Computed values

VMoF6 (R-3) / r²SCAN / wavenumber of the lowest-lying optical phonon at the Brillouin zone centre (negative if imaginary): 127.6 cm⁻¹
Ba2CaO8Ta2 (R-3m, #166) / r²SCAN / highest Γ-point phonon frequency of the simulation cell: 916.2 cm⁻¹
Nb5Ni (P4/mmm, #123) / PET-OMat-S (machine-learned potential) / wavenumber of the lowest-lying optical phonon at the Brillouin zone centre (negative if imaginary): 58.63 cm⁻¹
RuTi4 (I4/m, #87), lattice parameters set to Zr4Ru values / r²SCAN / wavenumber of the lowest-lying optical phonon at the Brillouin zone centre (negative if imaginary): 33.31 cm⁻¹
AlHfNi6 (P4/mmm, #123) / PET-OMat-S (machine-learned potential) / elastic constant C44: 124.8 GPa / Poisson's ratio (Hill): 0.290 / longitudinal wave speed cL in a polycrystal: 5.629 km/s / transverse sound velocity vt of the polycrystalline aggregate: 3.062 km/s / Debye temperature derived from elastic moduli: 443.9 K
Ag2HfIn (F-43m, #216) / PBEsol / density of states within about 0.2 eV of the Fermi energy: 0.488 states/eV per atom / mean Fermi velocity ⟨vF⟩: 4.960 10⁵ m/s / G_VRH: 23.58 GPa / VRH Young's modulus: 66.19 GPa / elastic constant C11: 119.6 GPa / elastic constant C12: 111.4 GPa
Al5CoTi (P4/mmm, #123) / mBEEF / formation energy per atom: -0.45 eV per atom
Mg3Hf2ZrIr3In3 (Imm2) / PBEsol / formation energy per atom: -0.46 eV per atom
CsLa2O4Rb (P-6m2, #187), biaxially strained by +3% in the (0001) plane / r2SCAN+D3(BJ) / V/N: 21.0 Å³ per atom
In3MgNi2Sc4 (Amm2, #38) / PBEsol / V/N: 19.5 Å³ per atom
N6NbTi2Zr3 (C2/m, #12) / SevenNet-0 (machine-learned potential) / formation energy per atom: -1.58 eV per atom
In2Na2OSe3 (C2, #5) / PBEsol / me*: 0.20 m₀